DFT-PBE predicts that a film with its surfaces parallel to the (11-20) planes of Hf (thickness ≈ 10 Å, Nb substituted for the outermost Hf) has a density of states within about 0.2 eV of the Fermi level of 1.770 states/eV per atom. DFT-r2SCAN gives the (110) surface of Nb2Cr2CN (space group P4mm) (4.3 Å film) a surface energy of 2.10 J/m².